Computed values

crystal, space group, system, method, remark, result
Mg3STe2, P3m1, "(11-20) surface plane, d_slab = 6.5 Å", DFT-PBEsol, -, mean NN distance 2.568 angstrom; separation of the film's two opposite outermost atomic planes 4.966 angstrom; minimum nearest-neighbour distance 2.366 angstrom
Zr2AlC MAX phase, P63/mmc, "B substituting for C, 25% B", DFT-PBE, "doubtful: the average over energy may be far from the value at the Fermi level itself, and can even change the other way", DOS within ~0.4 eV of E_F 0.513 states/eV per atom
V2CoNiSi2, R3m, "neutral Ni vacancy, 24-atom cell", DFT-PBEsol, -, average outward breathing displacement of the defect's nearest neighbours -0.144 angstrom; max. displacement of host atoms 0.309 angstrom
Cr3S4, C2/m, "(001) surface plane, d_slab = 10.4 Å", DFT-PBE, not the ground state, electron work function 4.83 eV